Simulation summary

r2SCAN predicts that monoclinic Bi₄AsO₄I (C2/m) has a hole eff. mass (directional harmonic avg.) of 0.217 m₀.